First-principles data

Task: estimate the DFT (r2SCAN) result for TaN (P-6m2) (WC-type structure, in biaxial tension in (11-20), equal strains in the plane, free along its normal).
Answer: minimum acoustic tensor eigenvalue ρv² under 10% biaxial strain 41.3 GPa